At the mTASK level, C3H9In [P42/n] (at 3 GPa) shows an average electron effective mass of 1.36 m_0.

According to HSE03, a 2D form of CuCl2 (uniaxial strain εyy = -2.4%, y in-plane and ⊥ shortest lattice vector) (remark: doubtful: this k-mesh is coarse for a metal) has an EA of 5.60 eV.

At the evGW@r2SCAN level, YAuOS [Cmme] (under biaxial strain of -1% in the (001) plane) shows a computed smallest valence-to-conduction band gap at the same k-point of 0.890 eV.

At the DFT-HSE06 level, B2Al2P3Sb [Cm] shows a transverse elastic wave velocity in the polycrystal of 4.599 km s⁻¹ and a Debye temperature derived from elastic moduli of 584.2 K.

At the MACE-MPA-0 (machine-learned potential) level, Ta3WAs4 [Cm] shows a bulk modulus B0 of 180 GPa.

According to DFT-HSE06, UAuC2 [P4/nmm] has a computed band gap Eg of 0.00 eV.

According to MS2, YbHOSe [P21/m] (remark: 4f levels left out) has a computed smallest valence-to-conduction band gap at the same k-point of 3.041 eV.

At the PET-MAD-S 1.6 (machine-learned potential) level, Ge2SnS2Te [P3m1] shows an isotropic shear modulus μ (Hill approximation) of 18.94 GPa, a VRH-averaged elastic modulus E of 46.42 GPa, a C11 of 76.30 GPa, a C12 of 23.13 GPa, a C13 of 21.85 GPa and a C33 of 22.10 GPa.

According to DFT (LDA), NbWSi3C5 [P3m1] (remark: doubtful: it includes the strain energy of another functional's geometry) has a formation energy from the elements of 0.06 eV per atom.

At the DFT-r2SCAN level, stannite Cu2CdSnSe4 [I-42m] shows a formation energy from the elements of -0.45 eV per atom.

At the DFT-HSE06 level, FrCsMnF5 [Pmmm] shows a magnetic moment per atom of 0.00 μB/atom.

According to DFT-r2SCAN, GeHfO3 [P4mm] has an absorption edge at α = 10 μm⁻¹ of 3.685 eV, a power reflection coefficient at 589 nm of 18.11 %, a n(589 nm) of 2.482, an extinction coefficient κ (λ = 589 nm) of 0.000 and an extinction coefficient κ (λ = 193 nm) of 1.788.